Calculated properties

| Formula | Symmetry | System | observed | Theory | Calculated direct gap E<sub>g</sub>,dir [eV] |
|---|---|---|---|---|---|
| S<sub>6</sub>SnTi<sub>2</sub> | C2/m | with the lattice vectors of SnTi<sub>2</sub>Se<sub>6</sub> | - | r2SCAN+rVV10 | 1.153 |
| zincblende InSb | F-43m | - | band gap 0.17 eV (sphalerite, 300 K, direct) | hybrid DFT (HSE06) | 0.261 |
| H<sub>6</sub>LuRbRu | F-43m | - | - | DFT (r2SCAN) | 2.604 |
| CdCl<sub>6</sub>CsTl | P312 | under biaxial strain of -1.5% in the (0001) plane | - | r2SCAN50+SOC | 6.555 |
| ordered Hf<sub>0.5</sub>Ti<sub>1.5</sub>SiC<sub>3</sub> | P3m1 | under biaxial strain of -0.75% in the (0001) plane | - | DD-PBE0 | 1.164 |
| CdPb4S2Se3 | Imm2 | - | - | HSE12s+SOC | 1.003 |
| O<sub>2</sub>S | Fdd2 | - | - | DD-r2SCANH | 7.381 |
| AuIrS2 | R-3m | - | - | r2SCAN-L | 1.464 |